r²SCAN+rVV10 predicts that ordered Cd0.25Zn0.75SnN2 in P-4m2, #115 has a mean atomic volume of 13.8 Å³ per atom. r²SCAN predicts that ScHfSi4 in Amm2, #38 has a mean atomic volume of 16.5 Å³ per atom.